Cd2FeHgTe4 (Pmm2), +2.25% uniaxial strain along [010] by PBEsol+DMFT => largest local d moment surviving at long times in the paramagnet 3.870 μ_B, maximum instantaneous local moment of a d shell 3.894 μ_B
Ca2 F2 O1 (P-3m1, No. 164) by HSE06 => calculated minimum direct band gap 6.629 eV, isotropic shear modulus μ (Hill approximation) 41.44 GPa, E_Hill 107.1 GPa, single-crystal elastic constant C11 155.9 GPa, single-crystal elastic constant C12 76.99 GPa, single-crystal elastic constant C13 60.82 GPa
intermetallic Ti2Sn (P63/mmc, No. 194), (10-10) in-plane biaxial strain of +2.4%, no out-of-plane cell relaxation by PBEsol => DOS near E_F (about ±0.2 eV) 0.691 states/eV per atom, strain-induced change in total energy 17.43 meV per atom, average in-plane stress (σ_xx + σ_yy)/2 (tensile > 0) 6.162 GPa
C18H8N4O2 (C2/m, No. 12), 4 GPa by optB86b-vdW (remark: doubtful) => electron effective mass m* 1.23 m_e
intermetallic BaCuZn2 (R3m, No. 160) by r2SCAN => reflectance (589 nm) 69.87 %, refractive index at 589 nm 1.183, k at 589 nm 3.308, refractive index at 193 nm 0.827, k at 193 nm 1.508
Ti4CoGa3 (P4/mmm) by PET-OMat-S (machine-learned potential) => atomic volume 15.1 Å³ per atom
hafnium zirconium iron arsenide (Hf4Zr2FeAs2) (Amm2, No. 38), -1% uniaxial deformation along [010] by SOGGA => calculated bandgap 0.00 eV
SrZnBiF (P4/nmm) by HSE06 => calculated bandgap 0.48 eV
HfZrO4 (P-4m2), +2.4% biaxial strain in the (001) plane by AM05 => calculated minimum direct band gap 3.812 eV
tantalum molybdenum boride (TaMo2B2) (P4/mbm, No. 127), ε_biax = +1.6% in the (001) plane by r2SCAN => DOS near E_F (about ±0.2 eV) 0.501 states/eV per atom, average in-plane stress (σ_xx + σ_yy)/2 (tensile > 0) 9.374 GPa
RhPt8 (I4/mmm), +0.75% uniaxial strain along [001] by PBEsol => atomic volume 14.9 Å³ per atom
potassium lithium hafnium sulfide (K2Li2HfS4) (C2/m, No. 12), cell parameters taken from K2Li2HfSe4 by SCAN (remark: doubtful) => harmonic average of the effective mass of holes over crystal directions 0.813 m_e